YAg4 (I4/m) by r²SCAN → spectral width of the hyperbolic regime 0.00 eV, avg. Im ε_inter for λ from 800 to 2500 nm 27
trigonal Ga2Pt2ScY (P-3m1, #164) by r²SCAN → spectral width of the hyperbolic regime 0.00 eV, avg. Im ε_inter for λ from 800 to 2500 nm 22
RuRh2In4 (I4/mmm) by r²SCAN → spectral width of the hyperbolic regime 0.00 eV, avg. Im ε_inter for λ from 800 to 2500 nm 31
tetragonal PrSi2 (I41/amd, #141) by r²SCAN → spectral width of the hyperbolic regime 0.00 eV, avg. Im ε_inter for λ from 800 to 2500 nm 36
tetragonal Ru3W (I4/mmm, #139) by r²SCAN → spectral width of the hyperbolic regime 0.00 eV, avg. Im ε_inter for λ from 800 to 2500 nm 79
tetragonal AlRu2Ta (P4/mmm, #123) by r²SCAN → spectral width of the hyperbolic regime 0.00 eV, avg. Im ε_inter for λ from 800 to 2500 nm 18
orthorhombic ErGaPt (Pnma, #62) by r²SCAN → spectral width of the hyperbolic regime 0.00 eV, avg. Im ε_inter for λ from 800 to 2500 nm 39
tetragonal ordered BaPd2Sb1.5P0.5 (P-4m2, #115) by r²SCAN → spectral width of the hyperbolic regime 0.00 eV, avg. Im ε_inter for λ from 800 to 2500 nm 30
tetragonal B2NbNi2 (I4/mmm, #139) by r²SCAN → spectral width of the hyperbolic regime 0.00 eV, avg. Im ε_inter for λ from 800 to 2500 nm 33
rhombohedral Ga3Li3Rh2 (R3m, #160) by r²SCAN → spectral width of the hyperbolic regime 0.00 eV, avg. Im ε_inter for λ from 800 to 2500 nm 45
rhombohedral CaLa2Pd9 (R-3m, #166) by r²SCAN → spectral width of the hyperbolic regime 0.00 eV, avg. Im ε_inter for λ from 800 to 2500 nm 36
orthorhombic ordered Pd2Sb0.5As0.5 (Cmc21, #36) by r²SCAN → spectral width of the hyperbolic regime 0.00 eV, avg. Im ε_inter for λ from 800 to 2500 nm 50
orthorhombic Ca2PtY (Amm2, #38) by r²SCAN → spectral width of the hyperbolic regime 0.00 eV, avg. Im ε_inter for λ from 800 to 2500 nm 38
ZrAuZn (Immm) by r²SCAN → spectral width of the hyperbolic regime 0.00 eV, avg. Im ε_inter for λ from 800 to 2500 nm 33
monoclinic Ca4GaMg (C2/c, #15) by r²SCAN → spectral width of the hyperbolic regime 0.00 eV, avg. Im ε_inter for λ from 800 to 2500 nm 33
tetragonal MoTi5 (P4/mmm, #123) by r²SCAN → spectral width of the hyperbolic regime 0.00 eV, avg. Im ε_inter for λ from 800 to 2500 nm 45
monoclinic AgAl2Cu3 (C2/c, #15) by r²SCAN → spectral width of the hyperbolic regime 0.00 eV, avg. Im ε_inter for λ from 800 to 2500 nm 43
orthorhombic AlNi2Tb2 (Immm, #71) by r²SCAN → spectral width of the hyperbolic regime 0.00 eV, avg. Im ε_inter for λ from 800 to 2500 nm 39
tetragonal Nb3Ta2Zr (P4/mmm, #123) by r²SCAN → spectral width of the hyperbolic regime 0.00 eV, avg. Im ε_inter for λ from 800 to 2500 nm 38
hexagonal AlRhTh (P-62m, #189) by r²SCAN → spectral width of the hyperbolic regime 0.00 eV, avg. Im ε_inter for λ from 800 to 2500 nm 44
hexagonal N2STi4Zn (P-6m2, #187) by r²SCAN → spectral width of the hyperbolic regime 0.00 eV, avg. Im ε_inter for λ from 800 to 2500 nm 42
tetragonal Ca2MgRh5Si2 (P4/mbm, #127) by r²SCAN → spectral width of the hyperbolic regime 0.00 eV, avg. Im ε_inter for λ from 800 to 2500 nm 33
tetragonal Mg4Pt15Sc (P4/mmm, #123) by r²SCAN → spectral width of the hyperbolic regime 0.00 eV, avg. Im ε_inter for λ from 800 to 2500 nm 34
hexagonal DyPdZn (P-62m, #189) by r²SCAN → spectral width of the hyperbolic regime 0.00 eV, avg. Im ε_inter for λ from 800 to 2500 nm 46
orthorhombic AlCa2Ru2 (Immm, #71) by r²SCAN → spectral width of the hyperbolic regime 0.24 eV, avg. Im ε_inter for λ from 800 to 2500 nm 18
monoclinic C2NSe3Y6 (C2/m, #12) by r²SCAN → spectral width of the hyperbolic regime 0.10 eV, avg. Im ε_inter for λ from 800 to 2500 nm 0.16
monoclinic AgIn7Mg4 (C2/m, #12) by r²SCAN → spectral width of the hyperbolic regime 0.00 eV, avg. Im ε_inter for λ from 800 to 2500 nm 74
rhombohedral La3Mg2Zn7 (R-3m, #166) by r²SCAN → spectral width of the hyperbolic regime 0.00 eV, avg. Im ε_inter for λ from 800 to 2500 nm 49
CaSc4Cu5 (P4/mmm) by r²SCAN → spectral width of the hyperbolic regime 0.00 eV, avg. Im ε_inter for λ from 800 to 2500 nm 25
tetragonal InPd4Si3Y2 (P-4m2, #115) by r²SCAN → spectral width of the hyperbolic regime 0.00 eV, avg. Im ε_inter for λ from 800 to 2500 nm 27
tetragonal Au5InSc4 (P4/mmm, #123) by r²SCAN → spectral width of the hyperbolic regime 0.00 eV, avg. Im ε_inter for λ from 800 to 2500 nm 34
tetragonal Ag2BaMg6 (P4/mmm, #123) by r²SCAN → spectral width of the hyperbolic regime 0.00 eV, avg. Im ε_inter for λ from 800 to 2500 nm 42